Calculated properties

Calculations on the (110) surface of RuWO5 in Amm2 (5.4 Å film) with DFT-PBEsol yield an EA of 5.98 eV.
With DFT-HSE06, we obtain for a two-dimensional crystal of trigonal CdMn2Br6 in P-31m (1L nanosheet) an EA of 3.16 eV.